Calculated properties

| Compound | Space group | Case | Theory | Remark | Result |
|---|---|---|---|---|---|
| Sc2Se3 (scandium sesquiselenide) | C2/m, monoclinic | (10-1) surface, outermost layer Sc2Se3, subsurface Sc2Se3 | r2SCAN | - | γ_surf 0.48 J/m2 |
| GeV4S8 | F-43m | (210) surface, ending in S (out of VS) over S (out of 3 S), V, 2 S (out of 3 S), V (out of VS) and Ge, from the bulk band edges | r2SCAN | - | electron affinity 5.24 eV |
| Gd2RuO6 | C2/c, monoclinic | neutral Gd monovacancy, Wyckoff position 4e at (0, 0.63, 0.25), Gd-rich limit | r2SCAN | - | defect formation energy 11.29 eV |
| Ba4Sr8Ca(10-11) surface | R-3m, rhombohedral | outermost layer Sr, subsurface Ba, Sr, Sr, Ba, Sr and Ca | r2SCAN | - | average surface stress (fxx + fyy)/2 (positive in tension) 0.0 N/m |
| Ag2CdSiTe2Se2(113) surface | Fmm2, orthorhombic | outermost layer Ag, subsurface Se, from the bulk band edges | HSE06 | - | ionization energy 5.48 eV |
| Na4GeO4 (sodium orthogermanate) | P-1, triclinic | Mg-for-Na substitution, Wyck. 2i, x/a = 0.26, y/b = 0.24, z/c = 0.01 | r2SCAN with HSE06 band edges | - | charge-state transition level (+/0) referenced to the VBM 4.51 eV; charge-state transition level (+/0) under the CBM 0.15 eV |
| niobium trisulphide-I | P-1, triclinic | Se-for-S substitution, Wyckoff position 2i (0.38, 0.38, 0.19), at the chemical potential limit that most favours the defect | r2SCAN+rVV10 with HSE06 band edges | further charges may be stable | defect formation energy at the valence band maximum (q = 0) 0.19 eV; defect formation energy at the valence band maximum (q = -1) 1.70 eV; defect formation energy at the valence band maximum (q = -2) 2.71 eV |
| CsNaTe | P4/nmm, tetragonal | Na antisite on the Cs site | r2SCAN+rVV10 with HSE06 band edges | - | ZPL energy for electron capture by the +1 charge state 2.69 eV; relaxation energy for electron capture in charge state +1 0.52 eV; average phonon energy ⟨ħω⟩ for electron trapping at a defect of charge +1 13 meV; lower bound on the Huang–Rhys factor S for electron capture in charge state +1 38.5; classical electron capture barrier for charge state +1 2.29 eV; emission peak energy for radiative electron capture in charge state +1 2.17 eV |
| V5Ge3B | P63/mcm | neutral Ge vacancy, Ge-rich | r2SCAN | ends as V on Ge's site beside a vacancy of V | defect formation energy 3.00 eV |
| beta-barium tetraborate(101) surface | - | outermost layer B2O3, subsurface BaO2, from the bulk band edges | HSE06 | - | ionization energy 7.20 eV |
| BaPtCl6 (barium chloroplatinate) | C2/c, monoclinic | Ba self-interstitial | r2SCAN+rVV10 with HSE06 band edges | further charges may be stable | charge-state transition level (2+/+) referenced to the VBM 1.49 eV; charge-state transition level (2+/+) under the CBM 1.61 eV |
| Rb2Se2(10-10) surface | P-62m, hexagonal | outermost layer Rb, subsurface 2 Se, Rb and Rb2Se2, from the bulk band edges | HSE06 | - | electron affinity 2.28 eV |
| Fe0.25Co0.75Si | P213, cubic | random alloy | r2SCAN | - | alloy formation energy relative to the end members 1.1 meV per atom; interaction parameter of mixing Ω_mix 0.011 eV per shared site; mass density 6.73 g/cc; relative volume deviation from Vegard's law 0.0 % |
| ScTaO4 (scandium orthotantalate) | Pnc2, orthorhombic | Ta self-interstitial | r2SCAN with HSE06 band edges | - | number of unpaired electrons per defect of charge +5 0.00; number of unpaired electrons per defect of charge +4 1; number of unpaired electrons per defect of charge +3 0.00; number of unpaired electrons per defect of charge +2 1; number of unpaired electrons per defect of charge +1 2; number of unpaired electrons per defect of charge 0 1 |
| CrB-type ScGa(001) surface | - | outermost layer ScGa, subsurface ScGa | r2SCAN | - | average surface stress (fxx + fyy)/2 (positive in tension) 1.0 N/m |
| K2NaCo(CN)6 | P21/c | (010) surface, ending in N over CN and C | r2SCAN | - | outward relaxation of surface N atoms relative to the slab center -0.12 Å |
| Sc5Zr4N10(010) surface | C2/m, monoclinic | outermost layer Sc5Zr4N10, subsurface Sc5Zr4N10 | r2SCAN | - | γ_surf 1.31 J/m2 |
| ZrO2 (zirconium oxide) | - | diffusion of interstitial He, monoclinic, net charge 0 | RPA+ on r2SCAN's orbitals | this method missed its lab check | migration barrier in the (1 0 0) plane 1.67 eV |
| alpha-GeTe | R3m | Ge vacancy | HSE06 | - | charge-state transition level (0/-) referenced to the VBM 0.00 eV; charge-state transition level (0/-) under the CBM 0.73 eV; charge-state transition level (-/2-) referenced to the VBM 0.00 eV; charge-state transition level (-/2-) under the CBM 0.73 eV |
| RbSb2(20-1) surface | C2/m, monoclinic | outermost layer Sb, subsurface Sb and Rb, from the bulk band edges | r2SCAN+rVV10 | - | ionization energy 4.58 eV |
| ordered Hf0.25Zr0.75O2 | I-42m, tetragonal | Cr-for-Hf substitution | HSE06 | - | charge-state transition level (2+/+) referenced to the VBM 1.60 eV; charge-state transition level (2+/+) under the CBM 4.24 eV; charge-state transition level (+/0) referenced to the VBM 1.69 eV; charge-state transition level (+/0) under the CBM 4.14 eV; charge-state transition level (0/-) referenced to the VBM 2.34 eV; charge-state transition level (0/-) under the CBM 3.50 eV |
| LiScO2 (lithium scandium oxide) | I41/amd, tetragonal | Li antisite on the Sc site | r2SCAN with HSE06 band edges | further charges may be stable | charge-state transition level (-/2-) referenced to the VBM 1.33 eV; charge-state transition level (-/2-) under the CBM 4.43 eV |
| V3SBr6Cl | Cm, monoclinic | - | HSE06 | - | calculated band gap of the monolayer 2.19 eV |
| CuV6O15 | P-1 | (010) surface, ending in half a plane of O over Cu | r2SCAN | - | electron work function 6.44 eV |